Simulation summary

crystal, symmetry, system, theory, remark, result
Cd2Zn3SSe4, R3m, -, r2SCAN meta-GGA, without LO-TO splitting, highest Γ-point phonon frequency 317 cm-1
potassium sodium cadmium hydride (KNa2CdH5), Immm, -, r2SCAN+D4, -, mean atomic volume 14.5 Å³ per atom
Ti2V2Ir, I4/mmm, -, DFT-LDA, -, formation energy per atom -0.46 eV per atom
calcium nickel palladium silicide (CaNiPdSi2), I-4m2, -, PET-OMat-S (machine-learned potential), -, lowest q = 0 optical phonon frequency ν_opt (minus sign if imaginary) 132.6 cm-1
Zr3S2Se4, R3, under uniaxial strain of -1% in the [0001] direction, r2SCAN+D3(BJ), -, lowest q = 0 optical phonon frequency ν_opt (minus sign if imaginary) 66.19 cm-1
Zn6S2Se3Te, P3m1, -, DFT (PBEsol), doubtful: the gap is so narrow that the bands may be inverted, directionally averaged hole effective mass (harmonic mean) 0.274 m_0
palladium ruthenium fluoride (PdRuF6), R-3, "biaxial ε∥ = +1%, (0001) plane", HSE06 hybrid DFT, -, maximum spin magnetic moment on a single atom 1.720 μ_B
Ru4Sr2Ge2AsP, Amm2, "biaxial ε∥ = -1%, (100) plane", r2SCAN+rVV10, -, electronic DOS in a window of about ±0.2 eV centered on the Fermi energy 0.427 states/eV per atom
intermetallic MoAl4, R-3m, -, HSE06 hybrid DFT, -, mean atomic volume 15.9 Å³ per atom
TiHf3CN3, P4/mmm, -, BEEF-vdW, -, electronic DOS in a window of about ±0.2 eV centered on the Fermi energy 0.326 states/eV per atom
Y3Ir2Zn, P4/mmm, -, DFT (PBEsol), doubtful: the cell is unstable against strain in DFT, second-order elastic constant C11 117.2 GPa; second-order elastic constant C12 132.7 GPa; second-order elastic constant C13 78.21 GPa; second-order elastic constant C33 143.5 GPa; second-order elastic constant C44 54.73 GPa
Sc6AsPS4, C2/m, -, DFT (PBEsol), -, electronic DOS in a window of about ±0.4 eV centered on the Fermi energy 0.424 states/eV per atom; isotropic shear modulus μ (Hill approximation) 62.39 GPa; Young's modulus (Voigt–Reuss–Hill average) 156.0 GPa; max. Γ phonon freq. (computed cell) 342.7 cm-1; energy relative to the composition-weighted average of Sc3AsS2 and Sc3PS2 in their P-3m1 forms 1.375 meV/atom; Poisson's ratio νH in the Hill approximation 0.250
MnSnNi10, C2/m, -, r2SCAN+rVV10, -, mean atomic volume 11.3 Å³ per atom
tantalum ruthenium nitride (TaRuN), P4/nmm, -, PET-OMAD-S (machine-learned potential), -, isotropic shear modulus μ (Hill approximation) 154.1 GPa; Young's modulus (Voigt–Reuss–Hill average) 395.1 GPa; second-order elastic constant C11 511.3 GPa; second-order elastic constant C12 274.4 GPa; second-order elastic constant C13 191.1 GPa; second-order elastic constant C33 420.8 GPa
intermetallic YScIrNi, F-43m, -, SevenNet-l3i5 (machine-learned potential), -, B0 130 GPa
BaMn2BiAs, I4mm, -, SevenNet-0 (machine-learned potential), not the ground state, B0 43 GPa